Calculated properties

## MgHgO₂ [C2/c, #15], temp. 600 K
r2SCAN meta-GGA results
lattice thermal conductivity: 5.6 W/(m K)
isotopically pure lattice thermal conductivity: 5.6 W/(m K)
lattice thermal conductivity in 100 nm grains: 4.5 W/(m K)
lattice thermal diffusivity: 1.9 mm²/s
isochoric heat capacity: 3.00 MJ/(m³ K)
heat capacity weighted anharmonic linewidth percent of frequency: 5.7